Simulation summary

We ran DFT-r2SCAN on a Cl atom occupying a P lattice site (ClP) in zinc-blende InP (space group No. 216) (charge state +2) (remark: such values missed their lab check, which had only other elements; one k-point can split like atoms by about 0.3 eV) and found that its initial-state In 3d binding-energy shift from the perfect crystal (mean over 4 atoms 2.9 Å from the defect's centre) is 1.10 eV and its initial-state P 2p binding-energy shift from the perfect crystal (mean over 11 atoms 4.2 Å from the defect's centre) is 0.56 eV.